Simulation summary

zinc-blende-type GaN alloyed with Li and Si at cation fractions of 2.08% and 4.17%, respectively (stress-free, one quasi-random Ga45Si2LiN48 cell) was studied in r2SCAN+rVV10, where its average Bader charge of Ga equals 1.65 e, its average Bader charge of Li equals 0.87 e, its average Bader charge of Si equals 3.13 e and its average Bader charge of N equals -1.70 e. The N–vacancy complex (N(i)–Vac(Si)) in TiSi2 (Cmcm) (vacancy on the 4c Si site whose nearest neighbor is Si at 2.38 Å) was studied in PBEsol (remark: not checked against measurements), where its relative formation energy of N (most stable site = 0) under extreme Ti-rich conditions, at which a native defect forms at no energy cost equals 0.00 eV, its relative formation energy of N (most stable site = 0) under extreme Si-rich conditions, at which a native defect forms at no energy cost equals 1.78 eV and its formation energy relative to the most stable N site, at the midpoint of the chemical potential range equals 0.08 eV. a Ge dangling bond (backed by three Si) with added F near the interface of SiO2 on relaxed Si0.75Ge0.25(001) (0.6 Å into the Si0.75Ge0.25 from interface 2) was studied in HISS (remark: one site in one model; the site was built around H, so may be tight; a lower structure may be missing; not checked against measurements), where its binding energy with respect to atomic F (positive = exothermic binding), q = 0 → 0 equals 4.60 eV, its binding energy of F in the p-type limit (EF at the Si0.75Ge0.25 VBM, free-atom reference, positive if bound) equals 4.60 eV, its binding energy with respect to free atomic fluorine for a mid-gap Fermi level in Si0.75Ge0.25 (positive means favourable) equals 4.60 eV and its binding energy with respect to free atomic fluorine for a Fermi level at the Si0.75Ge0.25 conduction-band edge (positive means favourable) equals 4.36 eV. Within DD-r2SCAN, F on O's site next to interstitial H in HfZrO4 (Pc) (on the O site with 1 Hf + 2 Zr neighbours at a mean 2.11 Å, net spin 1 μB at charge +1 and 0 μB at charge 0, in a metastable form at charge +1) (remark: one charge is never the lowest (negative U); such barriers missed their lab check, and real ones can be far lower) is found to have a classical electron capture barrier at charge +1 from the configuration coordinate diagram of 0.79 eV and an activation barrier for capture of an electron at charge +1, Marcus model of 0.64 eV. The band of the C-H stretch of CH3 bonded to N (one mode per cell) at the reacting site after the step N-Hf(NH2)(NEtMe)2* + NH3 → N-Hf(NH2)2(NEtMe)* + HNEtMe (earlier: Hf(NEtMe)4 binds at N-H and loses NEtMe as HNEtMe, then NH3 replaces the grafted group's NEtMe with NH2, releasing HNEtMe) on β-Si3N4(0001) with 6.0 NH2/nm² and 6.0 NH/nm² (1.5 nm² cell) was studied in PBEsol (remark: such values missed their lab check in r2SCAN+rVV10; the product may have lower forms), where its harmonic wavenumber equals 2882 cm^-1. The C–Zr complex (CSi–ZrSi) in alpha-quartz SiO2 (charge -1, spin 1/2, about C1 symmetry, nucleus: Si with 4 O at 1.61 to 1.63 Å, 2.57 Å from the atom with the most spin) was studied in r2SCAN on HSE06 geometries (remark: a lower, rearranged state exists; the isotropic part lacks core polarization), where its A_iso(²⁹Si) equals -6.88 MHz and its A_dip(²⁹Si) (A∥ = A_iso + 2A_dip) equals -1.38 MHz. Within r2SCAN+rVV10, one adsorbed P atom on an Pt(100) substrate (remark: this method missed its lab check on barriers) is found to have an activation energy for adatom hopping along the easiest direction of 1.375 eV. Within PBEsol, Ti-vacancy-assisted migration of Ti-site Cr in hcp Ti (path: the lowest for long-range travel within one plane) (remark: a rival form or path lies close; this method missed its lab check) is found to have a diffusion barrier at -1.5% volume change under isotropic (hydrostatic) strain of 0.523 eV, a diffusion barrier at +1.5% volume change under isotropic (hydrostatic) strain of 0.502 eV, a diffusion barrier at -2% equibiaxial strain in the (001) plane of 0.530 eV, a diffusion barrier at +2% equibiaxial strain in the (001) plane of 0.493 eV, a migration energy at -1% strain under uniaxial stress along [100], most favorable orientation of 0.520 eV and a migration energy at +1% strain under uniaxial stress along [100], most favorable orientation of 0.570 eV. A top Al atom (originally bonded to 3 F and 3 O) carrying 1 PEt3 on fluorinated α-Al2O3(0001), with 10.2 F per nm² (in a rebuilt form of the surface, 1.37 nm² cell) was studied in r2SCAN+rVV10 (remark: the surface has many rebuilt forms, and lower ones may exist), where its Bader charge of the Al atom equals 2.55 e, its total Bader charge of the ligands equals 0.15 e, its outward displacement of the Al atom equals 0.11 Å, its smallest bond length linking the aluminum atom to the surface equals 1.79 Å and its remaining back-bond count of the Al atom to the surface equals 5. Within r2SCAN+rVV10, the band of the symmetric Mo-Si stretch of SiH bonded to four Mo (one mode per cell) at the reacting site after the step SiH2Cl* → SiH2* + Cl* (earlier: SiH2Cl2 dissociates at its bond to Cl) on clean (110) surface of molybdenum (1.1 nm² cell) (remark: the product may have lower forms) is found to have a bond length averaged over the stretching bonds of 2.604 Å and a longitudinal interatomic force constant (Cartesian IFC) of the bond of 4.8 eV/Å². SnO2(110) (rutile, initially clean) + 3.1 HBr(ads) per nm² (1.29 nm² cell) was studied in RPBE//r2SCAN+rVV10 (remark: sensitive to the slab's thickness), where its modification-induced vacuum level shift, measured against the potential deep inside the slab equals -0.03 eV. gaseous YCp2Cl was studied in ωB97X-D3(BJ), where its molecular dipole moment equals 3.57 D. A C atom (bonded to 3 C and Ru; one of 2 alike) of intact adsorbed Ru(EtCp)2 on F/a-HfO2 at 6.7 F atoms nm⁻² (coverage 0.84 per nm²) was studied in r2SCAN+rVV10 (remark: one small patch, and a learned potential made the glass; the surface is metastable, as it has a lower form), where its shortest C–C bond length equals 1.43 Å, its maximum bond distance r_max(C–C) equals 1.50 Å, its length of the C–Ru bond equals 2.17 Å and its z − z(top heavy atom of the adsorbate-free surface) equals 2.2 Å. Within HSE06, the Cl–Mg complex (ClO–MgGa) in beta-Ga2O3 (C2/m) (in its lowest form at each charge) (remark: the supercell may bias an open shell's anisotropy; not checked against measurements) is found to have a (+1/0) charge transition level above the VBM at -1.5% hydrostatic volume change of 0.467 eV, a (+1/0) charge transition level above the VBM at +1.5% hydrostatic volume change of 0.517 eV, a (+1/0) charge transition level above the VBM at -2% biaxial strain in the (001) plane of 0.466 eV, a (+1/0) charge transition level above the VBM at +2% biaxial strain in the (001) plane of 0.411 eV, an ε(+1/0) − E_VBM under [100] uniaxial stress at -1% strain of 0.495 eV and an ε(+1/0) − E_VBM under [100] uniaxial stress at +1% strain of 0.486 eV. Within r2SCAN, an O atom (bonded to 1 In and 3 Zn; 3.84 Å from the defect) (the lower in shift of 2 such) at an O vacancy (charge +2; the missing O was bonded to 4 Zn; nearest metals Zn at 2.2 Å, Zn at 2.4 Å, Zn at 2.5 Å, Zn at 2.8 Å and Zn at 3.5 Å) in amorphous In-Zn mixed oxide with a molar In-to-Zn ratio of 1:3 (remark: not checked against measurements; a learned potential made the glass; without the cell's charged background, about 0.2 eV higher per unit of positive charge; with the core hole its sign may differ) is found to have an O 1s binding energy shift in the initial-state approximation, relative to the O mean in the pristine film of -0.11 eV and a change in the atom's initial-state O 1s binding energy on introducing the defect of -0.05 eV. Within PBEsol on HSE06 geometries, Y-site vanadium in bixbyite Y2O3 (charge -1, spin 3/2, on the Y site with 6 O at a mean 2.28 Å, about S6 symmetry, nucleus: V with 6 O at 2.27 Å, part of the defect and with the most spin) (remark: not checked against measurements) is found to have a ⁵¹V nuclear quadrupole coupling constant (NQCC) of -0.25 MHz.